{"compound": "intermetallic Gd₆FeBi₂", "space_group": "P6̄2m", "method": "r2SCAN", "bulk modulus B0 [GPa]": 56}